Computed values

We ran rev-vdW-DF2 on MoTaSe4 [P-6m2] (under uniaxial strain of +1.6% in the [11-20] direction, other dimensions fixed) and found that its electronic density of states near the Fermi level (within about 0.2 eV) is 0.437 states/eV per atom. When a 2D sheet of GeSe (+3% equibiaxial in-plane strain) is calculated with PBE, the energy difference ΔE with respect to the unstrained lattice is 10.38 meV/atom and the average in-plane stress (tensile positive) is 1.168 N/m. We ran PBE on a 2D sheet of PtSSe (remark: doubtful) and found that its VBM depth below vacuum is 6.33 eV. We ran HSE06 on YScAl2N4 [Pmm2] (-3% uniaxial strain along [100]) and found that its calculated band gap is 1.71 eV. We ran PBEsol on Ti2ZrHfO8 [Pm] and found that its me* is 1.60 m_0. We ran rev-vdW-DF2 on Sn2CdGeO4 [Cm] and found that its me* is 0.90 m_0. We ran r²SCAN+rVV10 on PdN6H12O4 [C2/m] (remark: doubtful: two programs disagree under rev-vdW-DF2) and found that its volume per atom is 8.5 Å³ per atom. We ran r2SCAN on ZrSrN2 [P4/nmm] (at a pressure of 20 GPa) and found that its calculated lowest direct band-gap energy E_dir is 1.547 eV.